| Crystal | Space group | System | Functional | Remark | Net spin moment of the cell [μB] | Largest spin moment on one atom [μB] |
|---|---|---|---|---|---|---|
| Sb₄Te₃ | R3̄m, no. 166 | Nb-on-Sb substitution (6-fold site), 1 out of 28 | r2SCAN+rVV10 | doubtful: the moment doesn't fit the electron count, so bands are partly filled on this k-mesh | 2.494 | 1.713 |